Computed values

Calculations on Te substituting for N in Al6C3N2 [R-3m] (1 in 8) with DFT (r2SCAN) (remark: doubtful) yield a substitutional energy of 6.4 eV.